Calculated properties

isolated Ru adatom on Mo(110) with 25% Zn in the top layer | r²SCAN+rVV10 (remark: the added element's arrangement is assumed) | distance to the nearest Mo atom (at its lowest site): 2.37 Å | height above the clean surface's outermost atom (at its lowest site): 1.53 Å | Bader charge (at its lowest site): -0.61 e | magnitude of its Hirshfeld spin moment (at its lowest site): 0.00 μB
adsorbed Mn monomer on the clean (001) surface of beta-Mo₂N | rev-vdW-DF2 | distance to the nearest Mo atom (at its lowest site): 2.62 Å | height above the clean surface's outermost atom (at its lowest site): 1.27 Å | Bader charge (at its lowest site): 0.09 e | magnitude of its Hirshfeld spin moment (at its lowest site): 3.74 μB